{"compound": "Pd4Ag3AuZn2", "space_group": "Amm2, orthorhombic", "method": "PET-OMAD-S (machine-learned potential)", "incompressibility [GPa]": 147}
{"compound": "Mn3ReAl2", "space_group": "Amm2, orthorhombic", "method": "MACE-MPA-0 (machine-learned potential)", "incompressibility [GPa]": 170}